Calculated properties

[r2SCAN+rVV10] WSe₂(0001) [P6₃/mmc]/Ba₅Ta₄O₁₅(0001) [P3̄m1] interface: interface separation energy = 0.382 J m⁻², shortest nearest-neighbour distance across the interface = 3.45 angstrom, interface dipole (ID) = 0.364 eV